{"formula": "SiH2(NHtBu)2 adsorbed on bare In0.5Ga0.5As(110)", "case": "not dissociated, surface concentration 0.51E14 cm-2", "xc": "r²SCAN+rVV10", "remark": "the alloy is an ordered stand-in", "shortest bond from adsorbate N to surface In [Å]": 2.51, "largest change in Si-N bond length on adsorption [Å]": 0.079, "largest change in C-N bond length on adsorption [Å]": 0.058, "largest change in Si-H bond length on adsorption [Å]": 0.018}